First-principles data

Cu₃Ni₆Co₂ (R-3m)
functional: r²SCAN with spin–orbit coupling
MCA constant: 0.30 MJ/m³
MAE: 0.037 meV per magnetic atom
μ₀H_a: 1.1 T
κ (magnetic hardness): 0.86
theoretical (BH)_max: 102 kJ/m³

V₃B₄ (001) [Immm]/CoO (100) [Fm-3m] junction
functional: r²SCAN+rVV10
remark: this method failed a lab check: work of separation
work of separation: 5.15 J/m2

CuBaSeF (P4/nmm), at the r²SCAN equilibrium geometry
functional: G0W0 from HSE06
calculated band gap Eg: 3.3 eV
experiment: band gap = 3.0 eV (298 K, bulk sample, undoped)

a-TiNiTa (atomic ratio Ti:Ni:Ta = 45:32:23)
functional: r2SCAN
remark: a learned potential made the glass
modulus of elasticity in tension: 102.451 GPa